DFT results

- amorphous In-Ga-Zn oxide (In:Ga:Zn = 2:3:1), O atom (bonded to 2 In and 1 Ga; 3.96 Å from the defect) at an O vacancy holding one H (charge +1; as H on metal; the missing O was bonded to 2 In and 2 Ga; nearest metals Ga at 1.9 Å, Ga at 2.4 Å, In at 2.4 Å, In at 2.8 Å and In at 3.4 Å): LAK on r2SCAN geometries (remark: such values missed their lab check; a learned potential made the glass) quadrupole coupling C_Q of ¹⁷O 3.63 MHz
- polar Pca2₁ Hf0.5Zr0.5O2 with cation-site fractions of 3.12% Ba and 3.12% W, zero stress, single Hf15Zr15BaWO64 SQS, single domain, axis 1 ∥ long axis, axis 3 ∥ P (fluorite reference): HSE06 hybrid DFT (remark: not checked against measurements) piezoelectric constant d33 -3.3 pm/V, piezoelectric constant d31 -16.5 pm/V, piezoelectric constant d32 -0.7 pm/V, piezoelectric constant d15 -8.7 pm/V, piezoelectric constant d24 6.2 pm/V, piezoelectric constant d33,f of a clamped film (along c) -5.86 pm/V
- P replacing Si at the (111) twin boundary in NiSi with the MnP structure, preferred segregation site, areal solute density 1/1.14 nm⁻²: r2SCAN meta-GGA shortest P-Ni distance from the solute 2.20 Å, shortest P-Si distance from the solute 2.20 Å, Bader charge of the P solute -0.80 e, Voronoi volume of the P solute 12.4 Å³
- wurtzite AlN, defect pair of a beryllium-on-aluminum substitution and a scandium-on-aluminum substitution, defect charge +1, C1 point symmetry: PBEsol at r2SCAN's lattice mean distance from Be to 3 N neighbours (for the defect's Be, 72-site cell, one k-point) 1.706 Å